Sn2Pb2SeS3 (space group P4/mmm) by PBE → bulk elastic modulus 52 GPa
silver gallium sulfide, (110)-oriented film, ~8 Å thick, indexed on the ordered crystal's axes, outermost S replaced by Te by PBE → ionization energy 5.54 eV
ZrTa$_{3}$Si$_{2}$Ge$_{2}$ (space group Fmmm) by PBE → density of electronic states g(E) within roughly 0.4 eV on either side of the Fermi level 0.446 states/eV per atom
TaNb$_{5}$As$_{3}$P$_{3}$ (space group Cm), Si-for-As substitution (Si$_{As}$) (next to 4 Nb and 2 Ta), Si doping level: 16.7% by LAK → density of electronic states g(E) within roughly 0.4 eV on either side of the Fermi level 0.251 states/eV per atom
SnSiO$_{4}$ (space group Cmmm), (010) slab, 6.4 Å thin film by PW91 → CBM depth below vacuum 5.75 eV
γ-silicon nitride, neutral N vacancy (V$_{N}$), supercell of 28 atoms by PBE (remark: doubtful) → net spin magnetic moment per cell 0.332 μB, maximum site-projected spin moment 0.063 μB
Ta$_{3}$Mo (space group P4/mmm) by r2SCAN+rVV10 → density of electronic states g(E) within roughly 0.4 eV on either side of the Fermi level 0.984 states/eV per atom
HfCoNiSi$_{2}$ (space group I$\bar{4}$m2), (100) slab, 3.7 Å thin film by PBEsol → mean nearest-neighbour (NN) spacing 2.242 Å, distance between the top and bottom atomic planes of the slab 2.978 Å, closest atom–atom distance 2.189 Å
In$_{6}$As$_{5}$P (space group Cm) by GFN1-xTB (tight binding) → bulk elastic modulus 55 GPa
fcc copper, (111) slab, 10.3 Å thin film by PBEsol → specific surface energy 1.62 J/m2 [experimental value: Cu (Fm-3m): mean surface energy = 1.72 J/m² (at melting point)]
cubic BaZrO3 (space group Pm-3m), V substituting for Zr, 1 in 8 by optB88-vdW → net spin magnetic moment per cell 1 μB, maximum site-projected spin moment 0.879 μB
PbSn$_{4}$Se$_{5}$ (space group I4/mmm), (100) slab, 4.2 Å thin film by PET-OMat-S (machine-learned potential) → specific surface energy 0.14 J/m2